Calculated properties

Formula  Case  Theory  Remark  Most stable charge state for E$_F$ at the valence band maximum of orthorhombic HfO$_2$ [e]  q$_{stable}$ at E$_F$ = E$_{CBM}$ of orthorhombic HfO$_2$ [e]
interstitial-type O defect near the interface of an orthorhombic HfO$_2$(100) layer on non-crystalline SiO$_2$  host a-SiO$_2$, depth from interface 2: 6.2 Å, bonded neighbors: 2 Si at q = 0, 2 Si at q = -2  TASK  one site in one model; shallow levels aren't counted; its depth differs with its charge  0.00  -2